PBE+D3(BJ) run on Sn2S3Se [Cm] finished: energy relative to the Cm ordering with 38% unlike pairs = 4.065 meV atom⁻¹